Calculated properties

- α-cristobalite SiO2(101) with 4.9 single silanols per nm², reaction Mg-O-H* + HfCl4 → Mg-O-HfCl3* + HCl (next cycle's ligand exchange; following O-H* + MgCp2 → O-Mg(C5H5)* + CpH and then O-Mg(C5H5)* + H2O → O-Mg(OH)* + CpH; the grafted Mg is bonded to two O and one OH of the surface), 1.63 nm² cell: ωB97M-V//r²SCAN+rVV10 (remark: r2SCAN+rVV10 missed its lab check on barriers; other bonds change too; the reference surface relaxed to a lower form) activation energy from the adsorbed state 2.04 eV, ΔE_TS with reactants at infinite separation as reference -0.31 eV, reverse activation barrier measured from the adsorbed final state 0.21 eV, overall energy barrier including desorption (largest rise from any state to a later one) 2.22 eV
- Si(100)-(2×1):H with one H on each dimer atom, etch step (*Si)2(*SiH)SiF + HF(g) → (*Si)2SiF2 + *SiH2 (HF breaking the Si-Si dimer bond; biaxially strained by -2%), cell area 1.14 nm²: HSE06-D3(BJ)//r²SCAN+rVV10 (remark: r2SCAN+rVV10 missed its lab check on barriers) activation energy from the adsorbed state 1.57 eV, saddle-point energy relative to the separated reactants 1.25 eV, activation energy of the reverse reaction 2.56 eV
- Cu(100) with 1.0 Br/nm² on the terrace, etch step *CuBr + *Br → CuBr2(g) (the Cu is an adatom, and takes Br from the terrace), cell area 1.01 nm²: rev-vdW-DF2//r²SCAN+rVV10 (remark: not checked against measurements; a higher saddle may lie on the way) ΔE‡ 0.15 eV, reverse reaction barrier with the products still adsorbed 0.06 eV
- hydroxylated monoclinic HfO2(-111), with 2.3 terminal OH and 2.3 bridging OH per nm², reaction O-H* + AlEt3 → O-AlEt2* + C2H6 (first ligand exchange), 1.31 nm² cell: RPBE//r²SCAN+rVV10 (remark: r2SCAN+rVV10 missed its lab check on barriers; other bonds change too) activation energy from the adsorbed state 0.42 eV, ΔE_TS with reactants at infinite separation as reference 0.19 eV, reverse activation barrier measured from the adsorbed final state 1.18 eV